{"formula": "Ag3TaTe3Se", "sg": "R3m", "case": "donors: 5, acceptors: 5, bias: 0.3", "xc": "HSE06 with spin-orbit coupling, on the junction's k-mesh", "calculated band gap of the junction's crystal, with spin-orbit coupling [eV]": 1.80}